Crystal	Space group	System	Method	Remark	Result
ZnNi₆Mn	P4/mmm	-	PBEsol	-	average DOS within approximately ±0.4 eV of the Fermi level 1.191 states/eV per atom; spin polarization near E_F -3.20 %; maximum atom-resolved spin moment 2.932 μB
Zr3PtCu2Al3	P31m	neutral Zr vacancy, 27-atom cell	r2SCAN	-	average DOS within approximately ±0.4 eV of the Fermi level 0.590 states/eV per atom
Sn₃Mg₄Ba₂Sb	P4̄m2	Ge-for-Sb substitution (Ge_Sb), 1 in 4	HSE12	doubtful	average DOS within approximately ±0.4 eV of the Fermi level 0.199 states/eV per atom
NiIr₃Ca₂Ge₄	C222	Sn-for-Ge substitution (Sn_Ge) (site 1 of 3), 1 in 12	LDA	-	average DOS within approximately ±0.4 eV of the Fermi level 0.561 states/eV per atom
InLa₃Mg₂	C2/m	-	HSE06	-	average DOS within approximately ±0.4 eV of the Fermi level 0.793 states/eV per atom
Mn₄MoV	F4̄3m	neutral Mo vacancy (Vac_Mo), 24-atom cell	PBEsol	-	average DOS within approximately ±0.4 eV of the Fermi level 1.365 states/eV per atom
AgCsF₃	Cmmm	neutral Cs vacancy (V_Cs), 30-atom cell	r2SCAN	-	average DOS within approximately ±0.4 eV of the Fermi level 0.244 states/eV per atom
Au₅YMg₄	P4/mmm	Ga-for-Au substitution (Ga_Au) (site 1 of 3), 1 in 20	r2SCAN+rVV10	-	average DOS within approximately ±0.4 eV of the Fermi level 0.341 states/eV per atom
L21 AlCo₂Mn	-	Cu-for-Co substitution (Cu_Co), 12.5% Cu	HSE06	-	average DOS within approximately ±0.4 eV of the Fermi level 0.413 states/eV per atom; spin polarization near E_F -41.44 %; total spin magnetic moment of the cell 25.61 μB; maximum atom-resolved spin moment 3.855 μB
Zn₂AuY₄Mg	R3̄m	-	LDA	-	average DOS within approximately ±0.4 eV of the Fermi level 0.878 states/eV per atom
HgCdOSe	Pca2₁	-	r2SCAN	-	average DOS within approximately ±0.4 eV of the Fermi level 0.222 states/eV per atom
ScHfZr2N4	P2/m	-	BEEF-vdW	-	average DOS within approximately ±0.4 eV of the Fermi level 0.289 states/eV per atom
TiSnSSe3	-	neutral Se vacancy (site 5 of 6) in a sheet, 36-atom cell	LDA	-	average DOS within approximately ±0.4 eV of the Fermi level 0.264 states/eV per atom
Ca2Ni3CuGa4	P-4m2	-	r2SCAN	-	average DOS within approximately ±0.4 eV of the Fermi level 0.532 states/eV per atom
RuFe₁₁Si₂	R3m	far pair	r2SCAN+rVV10	-	average DOS within approximately ±0.4 eV of the Fermi level 0.612 states/eV per atom; spin polarization near E_F -31.43 %; total spin magnetic moment of the cell 57.2 μB; maximum atom-resolved spin moment 2.758 μB
NiB	Cmcm	Ge substituting for Ni, 1 in 12	PBEsol	-	average DOS within approximately ±0.4 eV of the Fermi level 0.424 states/eV per atom